With G0W0 with spin-orbit coupling, we obtain for GaZr$_{2}$(PO$_{4}$)$_{3}$ in R-3c a calculated band gap of 7.3 eV.